According to optB86b-vdW, WAl2 (Cmcm) has an electronic density of states near the Fermi level (within about 0.2 eV) of 0.264 states/eV per atom.
At the TPSS level, Mg₂PRb₂Sb (P4mm) shows an effective mass of electrons of 0.19 m0.
At the r²SCAN level, AgAuBaGeSn (C2) shows a calculated band gap E_g of 0.00 eV.
At the r²SCAN level, Al₂BaS₂Se₂ (Cccm) shows a m_h* (harmonic average over directions) of 0.760 m0.
At the LDA level, Pd₇Zn (Fm3̄m) (on the lattice of Au7Zn) shows an electronic density of states near the Fermi level (within about 0.2 eV) of 1.819 states/eV per atom.
According to WC, LaGa6AlN8 (P-42m) has a formation energy of -0.84 eV atom⁻¹.
At the PET-OMAD-S (machine-learned potential) level, MgZr₂ (I4/mmm) shows a cell volume per atom of 22.2 Å3/atom.
According to PET-OMAD-S+D3(BJ) (machine-learned potential), Hg₂SeTe₄Zn₃ (R3m) has a formation energy of -0.21 eV atom⁻¹.
At the r2SCAN+rVV10 level, MoSnPtS6 (Cm) (remark: without LO-TO splitting) shows a highest phonon wavenumber at q = 0 (without LO–TO splitting) of 366 1/cm.
According to PET-MAD-S 1.6 (machine-learned potential), LaRuSc (P4/nmm) (remark: doubtful: it relaxed to a cell whose proportions differ from the given one's by over 8%) has a B_0 of 64 GPa.
According to r2SCAN+rVV10, AuMn (P4/mmm) has an electronic density of states near the Fermi level (within about 0.4 eV) of 0.429 states/eV per atom and a largest local spin magnetic moment μ_spin of 4.187 μB. When AuMn (P4/mmm) is measured, the ordered moment is 4.6 μB (CsCl type, tetragonally distorted at room temperature, for Mn, extrapolated to 0 K).
According to r2SCAN+D3(BJ), fluorite-type SrCl2 (Fm-3m) (remark: without LO-TO splitting) has a highest phonon wavenumber at q = 0 (without LO–TO splitting) of 188 1/cm.
According to HSE06, MnAlSi (I4/mmm) has a calculated band gap E_g of 0.00 eV.
According to HSE06, cubic zirconium(III) nitride (+1.6% biaxial strain in the (110) plane, other dimensions held) has an electronic density of states near the Fermi level (within about 0.2 eV) of 0.294 states/eV per atom and a Fermi-surface average of v_F of 11.42 10⁵ m/s.
At the PET-OMat-S (machine-learned potential) level, C₂GeNb₄Zn (P6̄m2) shows a lowest zone-center optical phonon frequency (negative if imaginary) of 78.02 1/cm.
At the PET-MAD-S 1.6 (machine-learned potential) level, Cu₂NaSe₄V (P4̄2m) shows a formation energy of -0.74 eV atom⁻¹.
According to PBEsol, Ag₂K₂S₄Th (C2/m) (-0.8% uniaxial strain along [100]) has an elastic strain energy of 0.366 meV/atom and a uniaxial stress σ (positive in tension) of -0.600 GPa.
According to evGW0@r2SCAN, ClH₃Rb₄ (Pm3̄m) has a calculated band gap E_g of 5.80 eV.
At the SOGGA level, PtRuSc₂ (P4/mmm) (+3% biaxial strain in the (100) plane, other dimensions held) (remark: without LO-TO splitting) shows a highest phonon wavenumber at q = 0 (without LO–TO splitting) of 309 1/cm.
At the LDA level, Co₄FeTi₃ (Im3̄m) shows a magnetic moment per atom of 0.45 μ_B/atom.
At the PBEsol level, BaScAgS2Se (Cmcm) (at 3 GPa) (remark: without LO-TO splitting) shows a highest phonon wavenumber at q = 0 (without LO–TO splitting) of 315 1/cm.
According to SOGGA, AgCuLi (Imm2) (remark: doubtful) has a Fermi-surface average of v_F of 9.164 10⁵ m/s.
At the LDA level, BBiSi₂ (I4̄2d) (remark: doubtful: it includes the strain energy of another functional's geometry) shows a formation energy of 0.28 eV atom⁻¹.
According to LDA, wurtzite BeS (P63mc) has a cell volume per atom of 13.9 Å3/atom.